Computed values

HfCu4Al in No. 216, Ag atom occupying a Cu lattice site, 1/16 substitution
functional: DFT-LDA
N(E) within ~0.4 eV of EF: 0.460 states/eV per atom

FrTl2Cl3(100) surface in No. 139, d_slab = 4.7 Å
functional: r2SCAN meta-GGA
computed smallest direct gap: 4.240 eV

K4H4Se2Mo5O23 in C2, F substituting for O (site 1 of 24), 1 in 46
functional: TM
computed widest gap in the density of states around EF: 1.978 eV
computed HOMO-LUMO gap: 0.973 eV

PdNiTe(010) surface in No. 62, d_slab = 7.5 Å
functional: DFT-LDA
work function φ: 4.8 eV

RuNi2Cu(11-20) surface in No. 160, d_slab = 3.8 Å
functional: DFT (PBEsol)
computed Eg: 0.0 eV

Mg2Al2Se3Te2 in No. 164
functional: HISS
computed Eg: 3.0 eV

Ti8Ta(110) surface in No. 139, d_slab = 12.2 Å
functional: r2SCAN meta-GGA
N(E) within ~0.2 eV of EF: 1.912 states/eV per atom

CaPd4Ga6 in No. 187, Au atom occupying a Pd lattice site (9-fold site), 1/12 substitution
functional: DFT (PBEsol)
substitutional energy: 0.7 eV